Calculated properties

Compound & Symmetry & Theory & Result \\
\hline
PtCd3 & I4/mmm & DFT (r2SCAN) & single-crystal elastic constant C13 90.90 GPa; single-crystal elastic constant C33 143.4 GPa; single-crystal elastic constant C44 43.52 GPa; Poisson's ratio (Hill) 0.370 \\
tetragonal intermetallic CoCuIn & I4mm, no. 107 & DFT-PBEsol & single-crystal elastic constant C13 138.7 GPa; single-crystal elastic constant C33 169.3 GPa; single-crystal elastic constant C44 83.58 GPa; Poisson's ratio (Hill) 0.356; longitudinal acoustic velocity (polycrystalline average) 4.716 km/s; transverse sound velocity v_t of the polycrystalline aggregate 2.232 km/s \\